Computed values

formula; case; theory; remark; result
amorphous HfO₂ with 6.7 F atoms/nm²; "surface F atom (bonded to Hf; 1.8 Å below the adsorbate-free surface's top heavy atom) beside intact adsorbed Mo(CO)6, adsorbed at an areal density of 0.84/nm²"; r2SCAN on r2SCAN+rVV10 geometries; "one small patch, and a learned potential made the glass; the surface is metastable, as it has a lower form"; "ground-state QTAIM charge of F -0.75 e; Q_Bader of F (final state, incl. core-hole charge) 0.02 e"
a-SiO₂ with a free-OH surface coverage of 1.4 groups/nm²; "etch step (*O)2SiF2 + HCl(g) → (*O)SiClF2 + *OH (HCl breaking the Si-O back bond; once the site has reacted with 1 HF), cleavage of the 1.59 Å bond of the Si initially coordinated by F at 1.58 and 1.58 Å and O at 1.59 and 1.61 Å, cell area 1.45 nm²"; transition-state theory on HSE06-D3(BJ)//r2SCAN+rVV10 with a ωB97M-V cluster correction; "r2SCAN+rVV10 missed its lab check on barriers; one patch of a glass that a learned potential made; one site of one small amorphous model; the surface is metastable, as it has a lower form"; "log10(r/s⁻¹) for barrier crossing per vacant site from the gas at 1 Torr and 25 °C -16.8; log10(r/s⁻¹) for barrier crossing per vacant site from the gas at 1 Torr and 250 °C -9.0; log10(r/s⁻¹) for barrier crossing per vacant site from the gas at 1 Torr and 600 °C -4.7; log10 k (k in s⁻¹, reaction from the adsorbed state, 25 °C) -12.3; log10 k (k in s⁻¹, reaction from the adsorbed state, 250 °C) -2.2; log10 k (k in s⁻¹, reaction from the adsorbed state, 600 °C) 3.1"